[HSE] orthorhombic calcium hafnate [Pnma], substitutional F on the O site (FO) (next to 2 Ca and 2 Hf), substitution level 1/24: computed maximum gap around the Fermi energy = 6.235 eV, computed energy gap between occupied and unoccupied states = 0.000 eV
[r²SCAN] Y3SbO7 [Cmcm]: computed maximum gap around the Fermi energy = 3.840 eV, computed energy gap between occupied and unoccupied states = 3.840 eV
[PBEsol+D3(BJ)] Ga7AlSe8 [P3m1]: computed maximum gap around the Fermi energy = 0.975 eV, computed energy gap between occupied and unoccupied states = 0.975 eV
[HSE] BiGaO3 [P21/c]: computed maximum gap around the Fermi energy = 4.176 eV, computed energy gap between occupied and unoccupied states = 4.176 eV